Computed values

NdGaO₃ (Pnma)
functional: PBEsol, with the gap widened to HSE06's
remark: 4f levels left out
electronic permittivity with the gap widened to HSE06's: 4.3
static permittivity with the gap widened to HSE06's: 23.5

Ca₃Ga₃Al (C2/m)
functional: r2SCAN, with independent particles
film's extinction coefficient k at 193 nm: 1.91
film's refractive index n at 193 nm: 1.04